DFT results

1. 2×1-reconstructed Si(001), otherwise H-terminated, reaction SnH4(g) → SnH3* + H* (dissociative adsorption) at the two atoms of one dimer (bare Si and bare Si), 2.36 nm² cell: r2SCAN+rVV10 (remark: this method missed its lab check on barriers; a lower path may exist) activation energy from the adsorbed state 0.00 eV, relative energy of the transition state (zero = separated reactants) -0.55 eV, ΔE‡_rev 2.16 eV
2. hydrogen-covered silicon (001) 2×1 surface, reaction Si2H6(g) + H* → Si2H5* + H2(g) (exchange with a surface group; the molecule's Si atom gives one of its own H atoms to the leaving group, and takes the surface's) at a surface Ge atom next to Si, 2.36 nm² cell: ωB97M-V//r2SCAN+rVV10 with a CCSD(T) cluster correction (remark: not checked against measurements) activation energy from the adsorbed state 2.42 eV, relative energy of the transition state (zero = separated reactants) 1.93 eV, ΔE‡_rev (adsorbed products) 2.49 eV, effective energy barrier including the desorption step (largest climb from any state to any later state) 2.42 eV